We ran r²SCAN on an In atom (bonded to 4 O; 3.59 Å from the defect) at an O vacancy holding one H (charge -1; as H on metal; the missing O was bonded to 2 In, 1 Ga and 1 Zn; nearest metals Zn at 1.8 Å, Ga at 1.9 Å, In at 2.0 Å, In at 2.6 Å and In at 3.8 Å) in low-density non-crystalline InGaZnO4 (mass density 5.24 g/cm³) (remark: such values missed their lab check, which had only other elements; a learned potential made the glass; it may ionize in a larger cell; metals trap two of the electrons, and in HSE06 such forms are almost never as stable as charge +1) and found that its QCC C_Q for In-115 is 278 MHz and its electric-field-gradient (EFG) asymmetry η is 0.53.